Crystal	Space group	System	Method	Remark	Result	experiment
Pt (platinum)	R3̄m, no. 166	-	DFT (LDA)	-	near-Fermi-level density of states (DOS, window half-width ≈ 0.2 eV) 1.845 states/eV per atom; average Fermi velocity 3.490 10⁵ m/s	-
D019 Ti₃In	P6₃/mmc, no. 194	+0.5% [11̄00] uniaxial strain	DFT (r2SCAN)	-	unit-cell parameter a 5.921 Å; lattice parameter c 4.770 Å; ρ_calc 5.947 g/cm³; mean NN distance 2.924 Å; shortest center-to-vertex distance in the In coordination polyhedron 2.937 Å; longest In–X distance (X = first-shell neighbor) 2.963 Å	unstrained Ti3In (D0_19 (Ni3Sn type), P63/mmc): a = 5.92 Å (298 K, X-ray diffraction)
YLi2Sn2	P4/nmm	-	DFT (r2SCAN)	doubtful: it relaxed to a cell whose proportions differ from the given one's by over 8%	theoretical band-gap energy 0.00 eV	-
SnO (tin monoxide)	Pmn2₁, no. 31	-	HSE06+D3(BJ)	-	theoretical direct band gap 2.758 eV	SnO (P4/nmm): smallest direct gap 2.27 eV
ScAl₆GaN₈	P3m1, no. 156	-	MN15-L	-	optical absorption threshold at 10 per micron 4.481 eV; optical reflectivity at a wavelength of 589 nm 13.88 %; index of refraction n for 589 nm light 2.187; k (589 nm) 0.000; index of refraction n for 193 nm light 2.709; k (193 nm) 0.707	-
Zr₃Se₅Te	R3, no. 146	-3% biaxial strain parallel to (0001)	HSE06+D3(BJ)	doubtful	theoretical direct band gap 1.321 eV	-
Pb₄Cu₄TeSSe₄	P1̄, no. 2	+2.4% biaxial strain parallel to (100)	DFT (LDA)	-	theoretical band-gap energy 0.00 eV	-
Lu₃NbO₇	Pnma, no. 62	-	DFT (LDA)	-	harmonic average of the effective mass of holes over crystal directions 1.706 m0	-
Mg₆Cd₂Zn₄Te₃Se₉	Pm, no. 6	lattice fixed to that of Mg₆Cd₂Zn₄Te₃S₉	DFT (r2SCAN)	-	theoretical direct band gap 0.761 eV	-
Ca3HfTiO7	I4mm	at 4 GPa	LAK	-	electron band mass 0.73 m0	-
BaSrRhH₅	Imm2, no. 44	uniaxial ε_[100] = +2.4%, ε⊥ = 0	vdW-DF-cx	-	strain energy per atom 1.714 meV atom⁻¹; applied uniaxial stress (σ > 0 for tension) 1.541 GPa	-
Si₃CSe₈	C2, no. 5	-	DFT-PBEsol	-	static εr 7.7	-
NiAg	Pmma, no. 51	-	MACE-MPA-0 (machine-learned potential)	-	bulk elastic modulus 114 GPa	-
RuIr₃Co₄	C2/m, no. 12	120-degree spiral spin configuration	DFT-PBEsol	-	mean NN distance 2.550 Å	-
TiWCoCu	Pm, no. 6	-	DFT-PBEsol	-	near-Fermi-level density of states (DOS, window half-width ≈ 0.2 eV) 0.771 states/eV per atom; spin polarization around the Fermi energy -0.86 %; maximum site-projected spin moment 0.132 μ_B	-
Ta5Pt	C2/m	-	HISS	-	near-Fermi-level density of states (DOS, window half-width ≈ 0.2 eV) 0.436 states/eV per atom	-